Computed values

Within rVV10, P₂SSe₂ (#12) is found to have a cell parameter a of 13.55 Å, a b-axis length of 3.595 Å, a c lattice constant of 9.402 Å, a crystallographic density D_x of 3.669 g/cm3, a ⟨d_NN⟩ of 2.298 Å and a ∠(a, c) of the conventional cell of 95.39 degrees.